First-principles data

| Crystal | Symmetry | Case | Method | Result |
|---|---|---|---|---|
| α-quartz GeO2 | P3221 | In substituting for Ge, 16.7% In | PBE | lattice constant a 5.108 Å; lattice constant c 5.994 Å; mean distance from the doped site to its 4 nearest neighbours 2.063 Å; change in volume per atom 5.019 % |
| In3P2As | #139 | - | LAK | density of states within about 0.4 eV of the Fermi level 0.432 states/eV per atom |
| Ga4AlP4As | #8 | - | GFN1-xTB (tight binding) | shear modulus (Hill average) 36.77 GPa; Young's modulus (Hill average) 93.25 GPa; Poisson's ratio (Hill average) 0.268; Vickers hardness (empirical estimate) 5.552 GPa; longitudinal speed of sound in a polycrystal 5.572 km/s; transverse speed of sound in a polycrystal 3.137 km/s |
| rhodium tantalum oxide (RhTaO4) | #109 | - | HSE06@PBE | calculated band gap 2.65 eV |
| WPI | P63mc | sheet, 1 layer | LDA | density of states within about 0.2 eV of the Fermi level 0.566 states/eV per atom |
| niobium tungsten molybdenum silicide (NbWMoSi6) | #42 | neutral vacancy on the Si sublattice (next to 1 Mo, 1 Nb, 5 Si and 3 W), 27-atom cell, from the pure elements | PET-OMat-S (machine-learned potential) | defect formation energy 2.66 eV |
| WMoS2Se2 | #8 | sheet, 2 layers | TPSS | hole mass (harmonic mean over directions) 1.092 m_e |
| sodium iron arsenide (NaFeAs) | #129 | - | SCAN | density of states within about 0.2 eV of the Fermi level 0.461 states/eV per atom |